Simulation summary

Within r2SCAN meta-GGA, substitutional P on the Ga site at the Ga-core 90° Shockley partial in GaAs (F4̄3m, no. 216) (Burgers vector 1/6⟨112⟩, line along ⟨110⟩, glide plane (111), core structure: glide set, with the double-period reconstruction, one defect per 16.0 Å of line) (remark: this method missed its lab check in Si; includes the potential of a charged line, which depends on the cell) is found to have a binding energy to the dislocation (positive if they attract, charge +2) of 1.77 eV and a binding energy to the dislocation (positive if they attract, charge +1) of 1.63 eV.
Within r2SCAN meta-GGA, substitutional P on the C site at the Si core of the basal 90° Shockley partial dislocation in SiC (P6₃mc, no. 186) (4H polytype, Burgers vector 1/3⟨1-100⟩, line along ⟨11-20⟩, glide plane (0001), core structure: glide set, with the single-period reconstruction, one defect per 12.3 Å of line) (remark: this method missed its lab check in Si) is found to have a binding energy to the dislocation (positive if they attract, Fermi level 0.51 eV above the valence band) of 1.66 eV and a binding energy to the dislocation (positive if they attract, Fermi level 2.07 eV above the valence band) of 1.66 eV.
Be_Si at the perfect screw dislocation in Si (Fd3̄m, no. 227) (Burgers vector 1/2⟨110⟩, line along ⟨110⟩, core structure: glide set, reconstructed with a double period, one defect per 15.4 Å of line) was studied in HSE06 on r2SCAN geometries (remark: the same calculation in r2SCAN missed its lab check), where its binding energy to the dislocation (positive if they attract, Fermi level at mid-gap, charge -1 at the core and -2 in the bulk) equals 0.47 eV, its binding energy to the dislocation (positive if they attract, charge 0) equals 1.00 eV, its binding energy to the dislocation (positive if they attract, charge -1) equals 0.64 eV and its binding energy to the dislocation (positive if they attract, charge -2) equals 0.30 eV.
Substitutional Zn on the Ga site at the Ga-core 30° Shockley partial in GaP (F4̄3m, no. 216) (Burgers vector 1/6⟨112⟩, line along ⟨110⟩, glide plane (111), core structure: glide set, with its core atoms paired along the line, one defect per 15.4 Å of line) was studied in dielectric-dependent r2SCAN hybrid on r2SCAN geometries (remark: the same calculation in r2SCAN missed its lab check in Si; only the best place tried, as it's hardly bound or is repelled; includes the potential of a charged line, which depends on the cell), where its binding energy to the dislocation (positive if they attract, Fermi level at mid-gap, charge +1 at the core and -1 in the bulk) equals 0.06 eV.
Interstitial Na at the Lomer edge dislocation in Ge (Fd-3m) (Burgers vector 1/2⟨110⟩, line along ⟨110⟩, glide plane (001), core structure: 5/7 ring, one defect per 16.1 Å of line) was studied in HSE06 on r2SCAN geometries (remark: the same calculation in r2SCAN missed its lab check in Si; an electronic state is unsure; the crystal between the cell's cores is strongly sheared), where its binding energy to the dislocation (positive if they attract, Fermi level 0.05 eV above the valence band) equals 1.30 eV and its binding energy to the dislocation (positive if they attract, Fermi level 0.14 eV above the valence band) equals 1.30 eV.